According to r²SCAN, In2AuTi (P4/mmm) has an electronic density of states near the Fermi level (within about 0.2 eV) of 0.540 states/eV per atom and an average Fermi velocity of 4.472 10⁵ m/s.
According to r²SCAN, TaNi2Si2 (I4/mmm) has an electronic density of states near the Fermi level (within about 0.2 eV) of 0.449 states/eV per atom.
According to AM05, MoW2Ta2N5 (P3m1) has an electronic density of states near the Fermi level (within about 0.2 eV) of 0.400 states/eV per atom.
According to GGA-PBEsol, Ga2CuPd4Y (P4/mmm) has an electronic density of states near the Fermi level (within about 0.2 eV) of 0.528 states/eV per atom.
At the r²SCAN level, AlPt2 (Cmc2_1) shows an electronic density of states near the Fermi level (within about 0.2 eV) of 0.459 states/eV per atom.
At the MS0 level, CdLa2Si2 (Immm) shows an electronic density of states near the Fermi level (within about 0.2 eV) of 0.845 states/eV per atom.
According to rVV10, GaMgNiRu (F-43m) has an electronic density of states near the Fermi level (within about 0.2 eV) of 0.438 states/eV per atom, an average Fermi velocity of 5.167 10⁵ m/s, a G_H of 68.97 GPa, a VRH Young's modulus of 177.9 GPa, a c11 of 207.9 GPa and a c12 of 107.6 GPa.
At the DFT-LDA level, ZnRh3 (P4/mmm) shows an electronic density of states near the Fermi level (within about 0.2 eV) of 1.113 states/eV per atom.
According to rVV10, VW2Se4Te2 (P3m1) has an electronic density of states near the Fermi level (within about 0.2 eV) of 0.223 states/eV per atom, an electron spin polarization in an energy window around E_F of -14.68 % and a largest single-site spin moment (m_max) of 0.860 μB.
At the GGA-PBEsol level, Al2GaW (I4/mmm) shows an electronic density of states near the Fermi level (within about 0.2 eV) of 0.660 states/eV per atom and an average Fermi velocity of 3.741 10⁵ m/s.
At the r²SCAN level, NbCoMo4 (Cmm2) (+1.6% biaxial strain in the (001) plane) shows an electronic density of states near the Fermi level (within about 0.2 eV) of 0.737 states/eV per atom, an elastic strain energy of 9.179 meV per atom and an average in-plane normal stress (+ tensile, − compressive) of 5.800 GPa.
At the rSCAN level, AlAu (P2_13) (constrained to the PdAl lattice) shows an electronic density of states near the Fermi level (within about 0.2 eV) of 0.174 states/eV per atom.
At the DFT-LDA level, LiIn3 (Pm-3m) (constrained to the In3Ga lattice) (remark: doubtful: the k-mesh, or the interpolation on it, may be too coarse) shows an electronic density of states near the Fermi level (within about 0.2 eV) of 0.468 states/eV per atom and an average Fermi velocity of 10.22 10⁵ m/s.
At the HSEsol+SOC level, Ti3MoC2As2 (P3m1) shows an electronic density of states near the Fermi level (within about 0.2 eV) of 0.189 states/eV per atom.
According to r²SCAN, TiHfGeSi3 (C2) has an electronic density of states near the Fermi level (within about 0.2 eV) of 0.316 states/eV per atom, a directionally averaged bare plasma frequency of 5.490 eV and a ⟨ρλ⟩ (orientational average) of 12.60 10⁻¹⁶ Ω m².
At the r²SCAN level, CdInYLa (F-43m) shows an electronic density of states near the Fermi level (within about 0.2 eV) of 0.797 states/eV per atom and an average Fermi velocity of 3.147 10⁵ m/s.
According to r²SCAN, InIrY2 (P4/mmm) has an electronic density of states near the Fermi level (within about 0.2 eV) of 0.537 states/eV per atom, a directionally averaged bare plasma frequency of 4.470 eV, a basal-plane Drude plasma energy ħω_p of 4.881 eV, an intraband plasma frequency ω_p (E ∥ c) of 3.507 eV, a ⟨ρλ⟩ (orientational average) of 16.33 10⁻¹⁶ Ω m² and a ρλ figure of merit for basal-plane transport of 14.07 10⁻¹⁶ Ω m².
At the WC level, Cu4PtTi (F-43m) shows an electronic density of states near the Fermi level (within about 0.2 eV) of 0.413 states/eV per atom.
According to mTASK, Mg3RhGa2 (Immm) (-2% uniaxial strain along [100]) has an electronic density of states near the Fermi level (within about 0.2 eV) of 0.407 states/eV per atom.
According to r2SCAN+SOC, CaZnSi (C2/m) has an electronic density of states near the Fermi level (within about 0.2 eV) of 0.246 states/eV per atom.
According to PBEsol+SOC, W2TiTa (Fm-3m) has an electronic density of states near the Fermi level (within about 0.2 eV) of 1.219 states/eV per atom and an average Fermi velocity of 4.945 10⁵ m/s.
According to r²SCAN, PdPtLa2P2 (P-6m2) (+1% equibiaxial strain in (0001)) has an electronic density of states near the Fermi level (within about 0.2 eV) of 0.244 states/eV per atom, an elastic strain energy of 3.265 meV per atom and an average in-plane normal stress (+ tensile, − compressive) of 2.406 GPa.
At the HISS level, Ba2TaSnO6 (P4/mmm) (-1.5% uniaxial strain along [110]) shows an electronic density of states near the Fermi level (within about 0.2 eV) of 0.082 states/eV per atom, an elastic strain energy of 2.408 meV per atom and an applied uniaxial stress (σ > 0 for tension) of -3.663 GPa.
Measurements on unstrained PtFe3 (ordered fcc, Pm-3m) find an ordered moment of 2.7 μB (for Fe). At the r2SCAN+SOC level, L12-ordered PtFe3 (-1.5% equibiaxial strain in (111)) shows an electronic density of states near the Fermi level (within about 0.2 eV) of 0.863 states/eV per atom, a largest single-site spin moment (m_max) of 3.036 μB and a largest magnitude of the atomic orbital moment μ_L of 0.089 μB.